Calculated properties

compound & space group & case & functional & remark & result \\
\hline
rhombohedral BaSeF$_{6}$ & R$\bar{3}$m & (11$\bar{2}$0) surface plane, terminated by 2 F, with BaSeF$_{2}$ beneath & r2SCAN meta-GGA & - & theoretical surface gap 4.27 eV \\
rhombohedral Ca$_{4}$NiO$_{6}$ (calcium nickel oxide) & R$\bar{3}$c & chlorine substituting for oxygen & HSE06 hybrid DFT & further charges may be stable & E(+/0) - E$_{VBM}$ 1.17 eV; E$_{CBM}$ - E(+/0) 1.87 eV \\
triclinic CaHfTi$_{2}$O$_{7}$ (calcium hafnium titanium oxide) & P$\bar{1}$ & lanthanum substituting for calcium, 2i site at (0.25, 0.5, 0.5), under the growth conditions most favorable for the defect & r²SCAN with HSE06 band edges & further charges may be stable & defect formation energy at the valence band maximum (q = +1) -3.76 eV \\
KZn2(BO3)Cl2 & R32 & Al on Zn's site & r²SCAN with HSE06 band edges & further charges may be stable & zero-phonon line (ZPL) for hole capture at q = 0 4.92 eV; lattice relaxation energy for hole capture by the 0 charge state 1.91 eV; mean phonon energy ħω for hole capture at q = 0 44 meV; Huang–Rhys factor S (lower bound, hole capture, q = 0) 43.4; classical activation energy for non-radiative capture of a hole by the defect with charge 0 1.18 eV; PL band maximum ħω_max for radiative capture of a VBM hole in charge state 0 3.01 eV \\